First-principles data

When Ru-substituting Cl at the [001] symmetric tilt Σ5 (310) grain boundary in CsCl-type RuAl (solute coverage of one atom per 0.84 nm²) is calculated with PBEsol (remark: not checked against measurements), the energy change on moving the solute from a substitutional site in bulk RuAl to the most stable segregation site is -1.78 eV.